Task: estimate the MS-PBEl result for Co$_{4}$MoTa (#216) (remark: doubtful: a missing or small moment may come from starting with too little spin, or none).
Answer: ΔH$_{f}$ -0.04 eV atom⁻¹

Q: What does PET-MAD-S 1.6 (machine-learned potential) give for AgCu$_{3}$Fr$_{2}$Rb$_{2}$Te$_{4}$ (#8)?
A: The ΔH$_{f}$ is -0.69 eV atom⁻¹.

Q: What does PET-OMat-S (machine-learned potential) give for Al$_{2}$Fe$_{3}$In (#123)?
A: The ΔH$_{f}$ is -0.08 eV atom⁻¹.

Q: What does WC give for NbTaCo (Imma) (remark: doubtful: it includes the strain energy of another functional's geometry)?
A: The ΔH$_{f}$ is -0.05 eV atom⁻¹.

Task: estimate the mBEEF result for CrN$_{4}$Ru$_{3}$Ta$_{4}$ (#107).
Answer: ΔH$_{f}$ -0.59 eV atom⁻¹

Task: estimate the vdW-DF2 result for HfIrSn (#216).
Answer: ΔH$_{f}$ -0.64 eV atom⁻¹

Q: What does PBEsol give for Sc$_{2}$Se$_{3}$ (#148)?
A: The ΔH$_{f}$ is -1.71 eV atom⁻¹.

Q: What does r2SCAN+SOC give for Al$_{4}$GaPSb$_{4}$ (#160)?
A: The ΔH$_{f}$ is -0.30 eV atom⁻¹.

Task: estimate the MACE-MPA-0 (machine-learned potential) result for BaO$_{18}$Sr$_{5}$Zr$_{6}$ (#187).
Answer: ΔH$_{f}$ -3.30 eV atom⁻¹

Task: estimate the AM05 result for InLiPdTi (#216).
Answer: ΔH$_{f}$ -0.48 eV atom⁻¹

Task: estimate the r²SCAN result for CaCdGaSr (#216).
Answer: ΔH$_{f}$ -0.39 eV atom⁻¹

Q: What does PBEsol give for CoIrPt$_{8}$ (#83)?
A: The ΔH$_{f}$ is 0.00 eV atom⁻¹.